{"formula": "Ta6NiPt3", "sg": "Amm2, orthorhombic", "xc": "r2SCAN", "lowest optical phonon at the zone centre (negative if imaginary) [cm⁻¹]": 32.18}
{"formula": "B4PAsSb2", "sg": "Pmm2", "case": "at 12 GPa", "xc": "HSE06", "calculated smallest direct gap [eV]": 0.809}
{"formula": "ordered Sn2.5Ge0.5C2", "sg": "I-4, tetragonal", "xc": "HSE06", "calculated smallest direct gap [eV]": 1.042, "hole mass (harmonic mean over directions) [m_e]": 0.171}
{"formula": "LiInTe2", "sg": "P-3m1", "case": "at 2 GPa", "xc": "PBEsol", "remark": "doubtful: the gap is so narrow that the bands may be crossed or inverted", "calculated smallest direct gap [eV]": 0.955, "experiment": "LiInTe2 (chalcopyrite, I-42d) at ambient pressure: band gap = 1.46 eV"}
{"formula": "CdSi", "sg": "Cmcm, orthorhombic", "xc": "PBEsol", "formation energy [eV/atom]": 0.27}
{"formula": "Ca3Zn", "sg": "Pm-3m, cubic", "xc": "r2SCAN+SOC", "remark": "doubtful", "mean Fermi velocity [10⁵ m/s]": 2.974}
{"formula": "RbCd5", "sg": "P6/mmm, hexagonal", "xc": "r2SCAN", "resistivity from phonons at 300 K (in the basal plane) [μΩ cm]": 64.77, "resistivity from phonons at 300 K (along c) [μΩ cm]": 15.43, "electron-phonon coupling constant λ": 0.966, "electrons' mean free path at 300 K [nm]": 5.476}
{"formula": "KLi2VO4", "sg": "I-42m, tetragonal", "xc": "HSE06", "calculated band gap [eV]": 5.61}